With r²SCAN on r²SCAN+rVV10 geometries, we obtain for a surface Ru atom (bonded to 9 Ru, and to O of the adsorbate; level with the adsorbate-free surface's top heavy atom) beside intact adsorbed MeCHO on bare Ru(0001) surface (coverage 0.99 per nm²) (remark: at best metastable, as a reacted form is lower) a Bader atomic charge q(Ru) in the electronic ground state of 0.15 e and an atoms-in-molecules (AIM) charge on Ru with the core vacancy present and its charge counted of -0.14 e.
With DFT (PBEsol), we obtain for the band of the bend of OH bonded to Si (mixed with the motion of the slab's own bonds; the higher in wavenumber of 2 such; one mode per cell) at the reacting site before the step O-H* + SiH3(NiPr2) → O-SiH3* + HNiPr2 on α-cristobalite SiO$_{2}$(101) with a single-silanol density of 4.9 nm⁻² (1.6 nm² cell) (remark: not checked against measurements) an absolute IR intensity A per cell (E-field perpendicular to the surface) of 13 km/mol.
Calculations on the gas-phase reaction GeMe3Et → GeMe3 + Et with ωB97M-V//PBE0-D3(BJ) yield a bond strength as the dissociation enthalpy at T = 298 K of 319.6 kJ/mol, a ΔG (298 K, 1 bar) of 264 kJ/mol, a ΔG (500 K, 1 bar) of 226 kJ/mol and a ΔG (700 K, 1 bar) of 188 kJ/mol.
Calculations on CH$_{3}$NH$_{2}$* → CH$_{3}$NH* + H* on the Si-terminated NiSi$_{2}$(111) surface with harmonic transition-state theory on rev-vdW-DF2 (remark: this method missed its lab check on barriers) yield a lg(k$_{fwd}$/s⁻¹) at 200 °C of 4.5, a lg(k$_{fwd}$/s⁻¹) at 300 °C of 5.9, a lg(k$_{fwd}$/s⁻¹) at 400 °C of 6.9, a log10 of the reverse rate coefficient in s⁻¹ per surface site at 300 °C, for unit coverages of the reacting species of 2.6 and a log10 of the reaction probability per incident gas molecule at 300 °C of -1.9.
With HISS, we obtain for a Si dangling bond (backed by one Ge, one O and one Si) near the interface of HfO2/SiO2 on Si0.5Ge0.5(001) strained to Si (0.4 Å into the Si0.5Ge0.5 from interface 4, the lower (001) face of Si0.5Ge0.5 against SiO2) (remark: one site in one model; shallow levels aren't counted) an equilibrium charge state with E$_{F}$ = E$_{VBM}$ of Si$_{0.5}$Ge$_{0.5}$ of 0.00 e and a lowest-energy charge state with the Fermi level at the Si$_{0.5}$Ge$_{0.5}$ CBM of -1 e.
With transition-state theory on rev-vdW-DF2//r²SCAN+rVV10, we obtain for the reaction [C2H3O2]* + HfCl4 → Cl* + [C2H3O2]HfCl3* at a full inhibitor layer of acetic acid (bound by AcOH → C2H3O2* + ½ H2; 6.7 per nm²) on pristine Cu(111) (1.48 nm² cell, gas at 10 Pa) (remark: not checked against measurements; the product can fall back, so it assumes a further step that takes 1 s; with estimated vibrations) a log10 of the net turnover frequency in s⁻¹ at 150 °C, neglecting competing reactions of -1.4, a log10 of the net turnover frequency in s⁻¹ at 250 °C, neglecting competing reactions of -3.5 and a log10 of the net turnover frequency in s⁻¹ at 350 °C, neglecting competing reactions of -4.8.
With ωB97X-D3(BJ), we obtain for the gas-phase reaction between NbF$_{5}$ and CH$_{3}$ yielding NbF$_{4}$ and CH$_{3}$F by abstraction a ΔS of reaction at 1 bar and 298 K of 20.4 J/(mol K) and a zero-point energy correction to the reaction enthalpy of 17.1 kJ/mol.
Calculations on an O atom (bonded to 1 In and 2 Ga; to 2 Ga without the defect; 3.72 Å from the defect) at an O vacancy (charge +2; the missing O was bonded to 2 In, 1 Ga and 1 Zn; nearest metals Zn at 2.5 Å, In at 2.8 Å, Ga at 2.8 Å, In at 3.3 Å and In at 3.5 Å) in In-Ga-Zn oxide (amorphous, 3:2:1 metal atomic ratio) with HSE06 on r²SCAN geometries (remark: such values missed their lab check; a learned potential made the glass; includes a lasting rearrangement of the glass) yield an oxygen-17 quadrupolar coupling C_Q of 6.78 MHz.
Calculations on hydrogen interstitial defect in amorphous In-Ga-Zn oxide of metal composition In:Ga:Zn = 1:1:4 (charge -1, as a hydroxyl whose O is bonded to Zn at 2.05 Å, Zn at 2.12 Å, Zn at 2.13 Å, with the next O 2.67 Å from H) with DFT (r2SCAN) (remark: a learned potential made the glass; this method's wavenumbers just missed their lab check) yield an ω(O-H), harmonic stretch of 3733 1/cm, an O-H bond length of 0.965 Å and a Bader net charge on hydrogen of 0.54 e.
Calculations on SiCl$_{2}$SiCl$_{3}$* dissociation to SiCl$_{3}$* + SiCl$_{2}$* on NbSi$_{2}$(10-12)-Si with r²SCAN+rVV10//rev-vdW-DF2 (remark: not checked against measurements) yield a reaction energy E$_{rxn}$, non-interacting separate adsorbates of -0.32 eV.
Calculations on the reaction Si-C + NH3 → Si-NH2 + H-C of one molecule with one Si-C bond in non-crystalline SiCN hydrogenated to 21 at.% H (cell formula Si$_{46}$N$_{32}$C$_{26}$H$_{28}$) (at one 1.92 Å bond picked for a low transition state, with the attacked Si bonded to 1 H, 1 N and 2 C, and the leaving C to 1 H and 3 Si at angles of 97°, 112° and 133° to the bond) with PBE0-D3(BJ) on r²SCAN+rVV10 geometries (remark: barely checked against measurements; the glass is a bond-switching model; this glass's gap and easiest reactions may be those of defects; probably about 0.2 eV too low, to judge by coupled cluster on molecules) yield an E(TS) − E(free molecule) − E(empty glass) of 0.39 eV and an activation barrier ΔE‡ referenced to the molecule's most stable precursor state at the bond of 0.97 eV.
With DFT (r2SCAN), we obtain for one additional Mg atom in an amorphous SiOₓ network with x = 1.5 (charge +2, mean over cells' lowest sites) (remark: the glass is a bond-switching model) a total magnetisation of 0 Bohr magnetons.
With transition-state theory on rev-vdW-DF2//r²SCAN+rVV10 (no better than guessing on published processes), we obtain for the initial uptake of WCl5 with no inhibitor on bare TiN(100) against amorphous Al$_{2}$O$_{3}$ terminated by 7.2 OH per nm² (precursor at 10 Pa) (remark: this method missed its lab check on sticking probabilities; first steps on ideal surfaces, not a film's selectivity; one patch of a glass that a learned potential made; the slab has a lower form; this approach missed its lab check on selectivity; uptake on TiN(100) may be too high) a decimal log of the ratio of uptake rates on TiN(100) and on Al$_{2}$O$_{3}$ at 250 °C of 0.0, a decimal log of the ratio of uptake rates on TiN(100) and on Al$_{2}$O$_{3}$ at 400 °C of 0.0 and a decimal log of the ratio of uptake rates on TiN(100) and on Al$_{2}$O$_{3}$ at 550 °C of 0.0.
Calculations on the As self-interstitial in ZB gallium(III) arsenide (charge 0, spin 1/2, about Cs symmetry, nucleus: Ga with 4 As at 2.44 to 2.46 Å, 5.6 Å from the atom with the most spin, mean of 2 alike) with hybrid DFT (HSE06) (remark: the isotropic part lacks core polarization) yield a gallium-69 hyperfine parameter along the principal axis of weakest coupling of 27.9 MHz, an intermediate-magnitude principal value of the ⁶⁹Ga hyperfine tensor of 28.3 MHz and a ⁶⁹Ga A-tensor eigenvalue of largest magnitude of 39.9 MHz.
With PBE0-D3(BJ)//ωB97X-D3(BJ), we obtain for gaseous V(OH)2⁻ (triplet, anion of: dihydroxovanadium) (remark: the singlet is spin-contaminated, so the true gap is probably about twice this; a ground state's spin is unsure) a triplet-to-singlet electronic energy change of 0.46 eV.
Calculations on polar Pca2₁ ZrO$_{2}$ containing Gd on 6.25% of cation sites together with compensating O-site vacancies on 1.56% of O sites (clamped to the polar phase's (111) plane at +2% biaxial strain, in its own lowest orientation, one quasi-random Zr30Gd2O63 cell) with DFT (PBEsol) (remark: not checked against measurements) yield an energy relative to the polar orthorhombic Pca2_1 film of 0.0 meV per formula unit.
With LAK on r²SCAN geometries, we obtain for an O vacancy holding two H (charge +1; as two H on metals; the missing O was bonded to 1 In, 1 Ga and 2 Zn; nearest metals Ga at 1.7 Å, Zn at 1.9 Å, Zn at 2.3 Å, In at 2.8 Å and Zn at 3.5 Å) in In-Ga-Zn oxide (amorphous, 1:3:2 metal atomic ratio) (remark: not checked against measurements; a learned potential made the glass; this form is never the stable one in HSE06) a standard deviation σ of the entire In, Ga and H hyperfine pattern in ESR of 19.8 mT, a standard deviation of the full EPR spectrum due to In, Ga and H hyperfine splittings excluding the largest-contributing nucleus of 4.0 mT and a spin participation number divided by the number of atoms in the cell (N ≈ 170) of 0.020.
Calculations on the reaction CF3C(O)CO* → CC(CF3)O* + O* on Rh(211) with harmonic transition-state theory on RPBE//rev-vdW-DF2 yield a lg(k$_{fwd}$/s⁻¹) at 200 °C of 3.1, a lg(k$_{fwd}$/s⁻¹) at 300 °C of 4.8, a lg(k$_{fwd}$/s⁻¹) at 400 °C of 6.0 and a log10 of the reverse rate coefficient in s⁻¹ per surface site at 300 °C, for unit coverages of the reacting species of 1.2.
Calculations on BAs (boron monoarsenide) (F-43m) (in shear on (111) along [-1-12], other stresses relaxed) with DFT (r2SCAN) yield a volumetric strain at a shear strain of 1.4% of 0.0 %, a volumetric strain at a shear strain of 3.5% of 0.0 %, a volumetric strain at a shear strain of 7% of 0.1 %, a volumetric strain at a shear strain of 10.5% of 0.2 %, a volumetric strain at a shear strain of 14% of 0.4 % and a volumetric strain at a shear strain of 17.5% of 0.6 %.
Calculations on an Ga adatom on suspended graphene containing a divacancy (DV) with rev-vdW-DF2 on r²SCAN+rVV10 geometries (remark: not checked against measurements; leaving the opening costs more) yield an out-of-plane migration barrier through the layer, starting at the deepest site of 2.27 eV.
With DD-r²SCAN, we obtain for Au on Si's site in β-Si3N4 (P63/m) (net spin 1 μB at charge -2 and 0 μB at charge -3) a configuration-coordinate difference ΔQ between the q = -2 and q = -3 equilibrium geometries of 7.40 amu^½ Å and a largest atom displacement on changing charge state, -2/-3 of 0.50 Å.
Calculations on CHNH$_{2}$(ads) → CNH$_{2}$(ads) + H(ads) on Si-terminated IrSi(011) (axes b < a < c) with harmonic transition-state theory on RPBE//rev-vdW-DF2 yield a lg(k$_{fwd}$/s⁻¹) at 200 °C of 3.4, a lg(k$_{fwd}$/s⁻¹) at 300 °C of 5.3, a lg(k$_{fwd}$/s⁻¹) at 400 °C of 6.6 and a log10 of the reverse rate coefficient in s⁻¹ per surface site at 300 °C, for unit coverages of the reacting species of 4.3.
With DD-PBE0 on r²SCAN geometries, we obtain for interstitial Al in amorphous SiOCN containing 11% H (charge +1, mean over cells) (remark: not checked against measurements; the glass is a bond-switching model) an activation barrier for moving 10 Å from the ground-state site of 3.27 eV.
With B2GP-PLYP-D3(BJ)//ωB97X-D3(BJ), we obtain for the gas-phase electron-impact dissociative ionization SbHCl + e⁻ → Cl⁺ + SbH + 2e⁻ (remark: not checked against measurements) a thermodynamic threshold energy at 0 K of 15.98 eV.
Calculations on the surface reaction IrHF$_{5}$_ads → IrF$_{5}$_ads + H_ads on single-crystal Ir(111) with rev-vdW-DF2 (remark: this method missed its lab check) yield a forward activation barrier from the adsorbed reactant of 0.09 eV.
With LAK on r²SCAN geometries, we obtain for an In atom (bonded to 5 O and 1 H; to 6 O without the defect; 1.96 Å from the defect) at an O vacancy holding two H (charge 0; as two H on metals; the missing O was bonded to 1 In and 3 Zn; nearest metals Zn at 2.1 Å, Zn at 2.1 Å, Zn at 2.3 Å, In at 2.3 Å and Zn at 3.2 Å) in amorphous In-Zn oxide (In:Zn = 1:3) (remark: such values missed their lab check, which had only other elements; a learned potential made the glass) a ¹¹⁵In nuclear quadrupole coupling constant (C_Q) of 135 MHz.
With transition-state theory on r²SCAN+rVV10, we obtain for the reaction O-H* + Ru(EtCp)2 → O-Ru(EtCp)* + EtCpH (Ru(EtCp)2 = bis(ethylcyclopentadienyl)ruthenium) at a full inhibitor layer of (dimethylamino)trimethylsilane (bound by SiMe3(NMe2) + H* → SiC3H9* + C2H7N; 2.7 per nm²) on amorphous Al$_{2}$O$_{3}$ with 7.2 OH per 100 Å² of surface (1.11 nm² cell, gas at 10 Pa) (remark: not checked against measurements; a higher saddle may lie on the way; from a constrained structure, not a true saddle; one patch of a glass that a learned potential made; the slab has a lower form; with estimated vibrations) an E$_{a}$(from adsorbed state, 250 °C) in the Arrhenius rate law of 3.48 eV, a log10 of the forward prefactor in s⁻¹ at 250 °C, with the adsorbed state as the initial state of 11.9, a common logarithm of the forward reaction rate coefficient (per second, from the adsorbed state) at 250 °C of -21.7 and a log10 of the reactive sticking probability at 250 °C of -33.7.
Calculations on interstitial F at the 1/2⟨111⟩ screw dislocation in Mo (molybdenum) (Im-3m) (Burgers vector 1/2⟨111⟩, line along ⟨111⟩, one defect per 8.1 Å of line) with DFT (PBEsol) (remark: the same calculation in r2SCAN missed its lab check in other metals) yield a defect–dislocation binding energy, positive for attraction of 1.51 eV.
With rev-vdW-DF2//r²SCAN+rVV10, we obtain for the reaction O(surface) + H2S(g) → S(surface) + H2O(g) on initially bare anatase TiO2(101), after replacing 1.7 O per nm² by S (1.16 nm² cell) (remark: not checked against measurements) an average reaction energy from zero to this coverage of 0.22 eV and an avg. reaction energy, initial coverage 0.9 nm⁻², final coverage as stated of 0.21 eV.
Calculations on a Zn atom (bonded to 4 O; to 5 O without the defect; 2.39 Å from the defect) at an O vacancy (charge 0; the missing O was bonded to 1 In and 2 Zn; nearest metals In at 1.2 Å, Zn at 2.3 Å, Zn at 2.4 Å, In at 3.0 Å and Zn at 3.1 Å) in In-Ga-Zn oxide (amorphous, 2:1:3 metal atomic ratio) with DFT (r2SCAN) (remark: not checked against measurements; a learned potential made the glass; includes a lasting rearrangement of the glass; with the core hole its sign may differ) yield an initial-state Zn 1s binding energy relative to the average for zinc in the defect-free film of 0.34 eV and a change in the atom's initial-state Zn 1s binding energy on introducing the defect of 0.88 eV.
With r²SCAN+rVV10, we obtain for the reaction H2O(g) → OH* + H* (dissociative adsorption; OH goes to the Al adatom and H to the N rest atom) at an adatom and the nearest rest atom (bare Al and bare N) on AlN(000-1)-(2×2)-Al_ad, clean surface (1.00 nm² cell) (remark: this method missed its lab check on barriers) a surface reaction barrier from the adsorbed reactant, E$_{act}$ of 0.05 eV, an E$_{TS}$ − E(separated reactants) of -1.46 eV, a reverse barrier of 2.33 eV and an overall reaction barrier, maximum energy rise from any state to a subsequent state of 0.05 eV.
With DFT (r2SCAN), we obtain for an H atom (of a hydroxyl; nearest O at 0.980 and 2.63 Å; its O has In at 2.18 Å (which has 6 O), In at 2.18 Å (6 O), In at 2.27 Å (6 O)) at interstitial H (charge -1; as a hydroxyl; nearest metals Zn at 2.3 Å, In at 2.5 Å, In at 2.6 Å, In at 2.6 Å and In at 2.8 Å) in In-Ga-Zn oxide (amorphous, 4:1:1 metal atomic ratio) (remark: such values missed their lab check, which had only other elements; a learned potential made the glass; it may ionize in a larger cell; metals trap two of the electrons, and in HSE06 such forms are almost never as stable as charge +1) a ²H quadrupolar coupling constant (C_Q) of 0.260 MHz and an EFG asymmetry parameter η of 0.06.